Simulation summary

InGa2AlP4 in Amm2 was studied in GGA-PBEsol, where its frequency of the lowest Γ-point optical mode (negative values denote imaginary frequencies) equals 60.32 cm^-1, its average high-frequency dielectric constant equals 10.24 and its directionally averaged long-wavelength refractive index equals 3.200.
Within GGA-PBEsol, NaBaCeAsO6 in F-43m ((001) biaxial strain, ε = -1.5%) is found to have a frequency of the lowest Γ-point optical mode (negative values denote imaginary frequencies) of -70.84 cm^-1, an average high-frequency dielectric constant of 5.009 and a directionally averaged long-wavelength refractive index of 2.238.
Within GGA-PBEsol, WO3 in P4/nmm (-1% biaxial strain in the (001) plane) is found to have a frequency of the lowest Γ-point optical mode (negative values denote imaginary frequencies) of -104.7 cm^-1.
Within PBE+D3(BJ), 3R-WS2 in R3m ((0001) biaxial strain, ε = -1.5%) is found to have a frequency of the lowest Γ-point optical mode (negative values denote imaginary frequencies) of 298.8 cm^-1.
Within PET-OMat-S (machine-learned potential), CaTiB4C4 in P4/m is found to have a frequency of the lowest Γ-point optical mode (negative values denote imaginary frequencies) of 122.4 cm^-1.
Rb2TaNbO6 in Pm was studied in MACE-MPA-0 (machine-learned potential) (remark: doubtful: it relaxed to a cell whose proportions differ from the given one's by over 8%), where its frequency of the lowest Γ-point optical mode (negative values denote imaginary frequencies) equals -60.97 cm^-1.
Fe3SbO7 in R3m was studied in CHGNet 0.3.0 (machine-learned potential), where its frequency of the lowest Γ-point optical mode (negative values denote imaginary frequencies) equals -40.74 cm^-1.
Within PET-OMat-S (machine-learned potential), Co2Ni3Si10 in R-3m is found to have a frequency of the lowest Γ-point optical mode (negative values denote imaginary frequencies) of 58.85 cm^-1.
ordered In0.4Ga0.6P in R3m (at 2 GPa) was studied in PET-OMAD-S (machine-learned potential), where its frequency of the lowest Γ-point optical mode (negative values denote imaginary frequencies) equals 40.21 cm^-1.
Within GFN1-xTB (tight binding), ZrSi5C6 in P3m1 is found to have a frequency of the lowest Γ-point optical mode (negative values denote imaginary frequencies) of 42.08 cm^-1.
Within GGA-PBEsol, NbAs in I41md (on the lattice of NbP) is found to have a frequency of the lowest Γ-point optical mode (negative values denote imaginary frequencies) of 164.5 cm^-1.
Within PET-OMat-S (machine-learned potential), PtAg2Au3 in P4mm is found to have a frequency of the lowest Γ-point optical mode (negative values denote imaginary frequencies) of 35.48 cm^-1.
hexagonal LiO in P63/mmc (+1% uniaxial strain along [11-20]) was studied in GGA-PBEsol, where its frequency of the lowest Γ-point optical mode (negative values denote imaginary frequencies) equals 131.8 cm^-1, its average high-frequency dielectric constant equals 3.205 and its directionally averaged long-wavelength refractive index equals 1.790.
BN in P-6m2 (under uniaxial strain of +0.5% in the [11-20] direction) was studied in GFN1-xTB (tight binding), where its frequency of the lowest Γ-point optical mode (negative values denote imaginary frequencies) equals 11.39 cm^-1.
Within PET-MAD-S 1.6 (machine-learned potential), Cd3SeTe2 in Imm2 is found to have a frequency of the lowest Γ-point optical mode (negative values denote imaginary frequencies) of 31.53 cm^-1.
Within LDA, InP in P63mc (at 10 GPa) is found to have a frequency of the lowest Γ-point optical mode (negative values denote imaginary frequencies) of 31.98 cm^-1.
ordered Hg0.5Mg0.5S in P3m1 (under uniaxial strain of -2% in the [0001] direction) was studied in GGA-PBE, where its frequency of the lowest Γ-point optical mode (negative values denote imaginary frequencies) equals 46.61 cm^-1.
InGaAlN3 in P3m1 was studied in PET-OMat-S (machine-learned potential), where its frequency of the lowest Γ-point optical mode (negative values denote imaginary frequencies) equals 57.74 cm^-1.
Au2PbPSb in Amm2 was studied in SevenNet-l3i5 (machine-learned potential), where its frequency of the lowest Γ-point optical mode (negative values denote imaginary frequencies) equals -44.49 cm^-1.
InAl2Bi3 in I-4m2 was studied in GGA-PBE, where its frequency of the lowest Γ-point optical mode (negative values denote imaginary frequencies) equals 30.57 cm^-1.
InBSCl4 in F-43m was studied in PET-MAD-S 1.6 (machine-learned potential), where its frequency of the lowest Γ-point optical mode (negative values denote imaginary frequencies) equals -91.21 cm^-1.
ordered In0.5Ga0.5S in P63mc (in the unit cell of InGaSe2) was studied in PBE+D3(BJ), where its frequency of the lowest Γ-point optical mode (negative values denote imaginary frequencies) equals 13.31 cm^-1.
Within GGA-PBE, hcp Al in P63/mmc ((0001) biaxial strain, ε = -0.8%) is found to have a frequency of the lowest Γ-point optical mode (negative values denote imaginary frequencies) of 142.2 cm^-1.
Within MACE-MPA-0 (machine-learned potential), LiFeN in P63mc (under uniaxial strain of -1.5% in the [0001] direction) (remark: doubtful: it relaxed to a cell whose proportions differ from the given one's by over 8%) is found to have a frequency of the lowest Γ-point optical mode (negative values denote imaginary frequencies) of 44.93 cm^-1.